Computed values

Formula & Space group & observed & Method & Remark & Result \\
\hline
MgIr2Al & Pmma & - & r2SCAN & - & ΔH_f -0.76 eV per atom \\
2H-MoSe2 & P63/mmc & - & derived from perturbation theory for the dielectric response (r2SCAN) & - & largest principal refractive index 4.00; average Born effective charge of Mo -1.34 e \\
Rb2CaHf3O8 & R-3m & - & r2SCAN & - & high-frequency dielectric constant 3.13; lowest Γ-point optical vibrational wavenumber 45 cm^-1; highest optical phonon frequency for q → 0 including the nonanalytic term 626 cm^-1 \\
K3AgCl4 & R3m & - & r2SCAN, of the electrons alone, at long wavelengths & - & Δn 0.036; refractive index 1.593 \\
Na2PbSnF6 & R3 & - & r2SCAN & - & net magnetic moment μ 0.00 Bohr magnetons per atom \\
CuTeSe & P3m1 & - & r2SCAN & - & theoretical density 7.16 g/cm³; cohesive energy E_c 2.91 eV per atom; density of states at the Fermi level 0.498 per eV per atom \\
Ti2NbO2N3 & Cmcm & - & r2SCAN & - & cell volume per atom 11.8 Å^3/atom \\
IrAsTe & P213 & - & r2SCAN & without LO-TO splitting & highest phonon wavenumber at q = 0 (without LO–TO splitting) 250 cm^-1 \\
RhIrO4 & Pmn21 & - & r2SCAN & - & net magnetic moment μ 0.00 Bohr magnetons per atom \\
Sc2SCl2 & P-3m1 & - & PBEsol & - & theoretical density 3.02 g/cm³; density of states at the Fermi level 0.42 per eV per atom \\
Li6Ca5In4Cl20 & P-3 & - & r2SCAN+rVV10 & - & cell volume per atom 25.9 Å^3/atom \\
Ti2Cu2SiP & Pmc21 & - & PBEsol with the coupling to phonons & - & electronic heat capacity coefficient γ_el 8.78 mJ/(mol K²) \\
In2N & P3m1 & - & r2SCAN+rVV10 & - & calculated VBM–CBM gap 0.00 eV \\
Tl3InCl4 & Pmmn & - & HSE06 & - & calculated VBM–CBM gap 2.55 eV \\
Cs2AuF & Pmmm & - & r2SCAN & - & theoretical density 5.76 g/cm³; ΔE vs. competing phases 25 meV atom⁻¹; cohesive energy E_c 3.00 eV per atom \\
Rb6(TeO3)TeF2 & P3m1 & - & r2SCAN & - & ΔH_f -1.86 eV per atom \\
beta-TeO2 & Pbca & formation enthalpy = -323 kJ/mol (orthorhombic) & r2SCAN+D4 & - & ΔH_f -1.10 eV per atom \\
In3OBr & R3m & - & r2SCAN & - & cell volume per atom 28.5 Å^3/atom \\
CsZn4P3 & P4/mmm & - & r2SCAN & - & theoretical density 4.72 g/cm³; ΔE vs. competing phases -46 meV atom⁻¹; cohesive energy E_c 2.51 eV per atom \\
CaScO2 & I41/amd & - & r2SCAN & - & mean interband contribution to Im ε between 800 and 2500 nm 3.6; spectrally averaged (700–1350 nm) volume-normalised absorption of a small nanosphere in water 7.8 μm² per μm³; spectrally averaged (400–700 nm) volume-normalised absorption of a small nanosphere in water 59.1 μm² per μm³ \\
Ga3Al2SiSb4 & C2 & - & r2SCAN & - & calculated VBM–CBM gap 0.00 eV \\
Fe2Pd5In & P4/mmm & - & r2SCAN & - & cell volume per atom 14.9 Å^3/atom \\
Ca3La2YO3(BO3)3 & P1 & - & r2SCAN & - & net magnetic moment μ 0.00 Bohr magnetons per atom \\
SrSnS3 & Pnma & - & HSE06+D3 & - & cell volume per atom 21.6 Å^3/atom \\